orthorhombic SrCu₄Si (#65) by DFT-r2SCAN (remark: −0.77 eV and −0.65 eV on other faces) => H adsorption energy (r2SCAN) -0.23 eV
B2 NiGa (Pm-3m), (211) surface, no spin by DFT-r2SCAN => E_vac − EF 4.7 eV
cubic Nb₃Pd (#223) by DFT-r2SCAN => bulk modulus B0 195 GPa
Ta3B2 (P4/mbm), (310) surface by DFT-r2SCAN => E_vac − EF 4.3 eV
SmVO3 (Pnma) by r2SCAN+U => OH adsorption free energy -1.16 eV, OER overpotential 1.85 V, ΔG(OH* → O*) 0.26 eV, unsigned offset of the step free energy ΔG(OH → O) from 1.6 eV 1.34 eV
defect chalcopyrite CdGa2S4 (I-4) by r2SCAN+rVV10 => crystal density 4.03 g/cm^3, E_compound − E_competing phases -30 meV atom⁻¹, cohesive energy 3.66 eV/atom; vs experiment: density = 4.03 g/cm³ (defect chalcopyrite)
orthorhombic RbFeF₃ (#65) by r2SCAN+U => bulk modulus B0 77 GPa
orthorhombic Sc₃Cu (#62) by r2SCAN+rVV10 => shear modulus 37 GPa, elastic modulus (E) 94 GPa
SiNCl (Pca21) by DFT-r2SCAN => enthalpy of formation -1.4 eV/atom
(331)-oriented C15 ZrW₂ surface by DFT-r2SCAN => surface energy σ 3.3 J/m2
tetragonal Ba₂GdO₄ (#139) by DFT-r2SCAN => enthalpy of formation -2.9 eV/atom
trigonal silicon monotelluride (#164) by r2SCAN+rVV10 => shear modulus 24 GPa, elastic modulus (E) 59 GPa
orthorhombic ZnGa (#63), interstitial fluorine atom by DFT-r2SCAN => Eb of one added F atom 2.28 eV, relaxation volume of one F interstitial 19.6 Å³, change in total magnetic moment of the cell on adding one F atom 0.00 μB
monoclinic Mg(ClO₄)₂·2H₂O (#12) by DD-r2SCANH => offset of the lowest direct gap above the band gap computed with DD-r²SCANH 0.03 eV
β-brass (CuZn) by DFT-r2SCAN => crystal density 8.61 g/cm^3, E_compound − E_competing phases 2 meV atom⁻¹, cohesive energy 2.79 eV/atom, total DOS at the Fermi energy 0.23 per eV per atom; vs experiment: density = 8.32 g/cm³ (zhanghengite, calculated from X-ray cell)
orthorhombic Co₇Ni₃ (#38) by DFT-r2SCAN => average energy of a set of vacancies 1.82 eV
ScGa3N4 (Cm) by DFT-HSE06 => minimum vertical separation between the two lowest conduction bands near the CBM (HSE06, up to 5 eV) 1.74 eV
rhombohedral Hg₅Se₄S (#160) by DFT-r2SCAN => volume 29 Å3/atom
trigonal Mg₂ZnO₃ (#164), oxygen self-interstitial by r2SCAN, against HSE06's band edges => donor ionization energy ΔED from the conduction band edge 4.01 eV, acceptor CTL w.r.t. VBM 3.97 eV, ionisation energy of the defect's deepest level with respect to the closer band edge 1.00 eV
Nb4VZnSb2 (I4/mcm) by DFT-r2SCAN => bulk modulus B0 163 GPa
hexagonal niobium digermanide (#180), neutral germanium-site vacancy by DFT-r2SCAN => formation energy of a vacancy of the most electronegative species 1.32 eV, change in total supercell magnetisation on introducing a vacancy 0.00 μB
triclinic Sr₁₅Ni₁₆ZrO₄₈ (#1) by r2SCAN+U => crystal density 5.37 g/cm^3, E_compound − E_competing phases 45 meV atom⁻¹
tetragonal YMg₄Ga₂ (#136) by DFT-r2SCAN => shear modulus 26 GPa, elastic modulus (E) 68 GPa
tetragonal LiCuIn₄ (#97) by DFT-r2SCAN => crystal density 7.18 g/cm^3, E_compound − E_competing phases 86 meV atom⁻¹, cohesive energy 2.60 eV/atom, total DOS at the Fermi energy 0.37 per eV per atom
Al2GeS (I-42d), (110) surface by the study of adsorption in HSE06+D4 (starting from r2SCAN+rVV10's structures) => ΔE_H* (HSE06+D4) -0.15 eV
VNi12Ge3 (P4/mmm) by DFT-r2SCAN => net magnetization 0.0 μ_B/atom
(121)-oriented orthorhombic yttrium nickelate perovskite surface by DFT-r2SCAN (remark: on (121), next to O and Y) => activation barrier Ea for H₂(ads) dissociation calculated with the r2SCAN functional 0.39 eV, dissociative adsorption barrier of gas-phase H₂ (r2SCAN) 0.247 eV, DFT-r2SCAN transition-state energy for bond cleavage in H₂ 0.25 eV
trigonal Ir₃Si₂ (#164), single titanium impurity atom by DFT-r2SCAN => solution enthalpy ΔH_sol of titanium -1.73 eV, Ti dissolution enthalpy under solute-saturated conditions 0.96 eV, lattice volume change per dissolved titanium atom 4.2 Å³
half-Heusler LiMgBi (F-43m) by r2SCAN+rVV10 => enthalpy of formation -0.5 eV/atom
chalcopyrite CuBSe₂ (#122), tin on the selenium site by the study of a defect (r2SCAN, against HSE06's band edges) => E_f(defect) at EF = (EV + EC)/2 for the most favorable chemical potentials 3.46 eV
ZnZr6N4 (Cmcm), interstitial Pd by DFT-r2SCAN => change in total magnetic moment of the cell on adding one Pd atom 0.00 μB
(112̄6)-oriented rhombohedral BaCu₄As₂ surface (#166) by DFT-r2SCAN => surface energy σ 0.8 J/m2